Computed values

We ran PBEsol on CNbTa (P3m1, #156) (remark: doubtful) and found that its ⟨v_F⟩ is 3.204 10⁵ m/s.
When AgMo (Pmma, #51) is calculated with PBEsol, the near-Fermi-level density of states (DOS, window half-width ≈ 0.2 eV) is 0.819 states/eV per atom and the ⟨v_F⟩ is 3.871 10⁵ m/s.